Simulation summary

compound & space group & functional & ε$_2$^inter(0.5 eV) & ε$_2$^inter(0.75 eV) & ε$_2$^inter(1 eV) & ε$_2$^inter(1.25 eV) & ε$_2$^inter(1.5 eV) & ε$_2$^inter(2 eV) \\
\hline
Sc$_2$PdPtGa$_4$ & Amm2, no. 38 & r2SCAN meta-GGA & 41 & 26 & 25 & 27 & 26 & 20 \\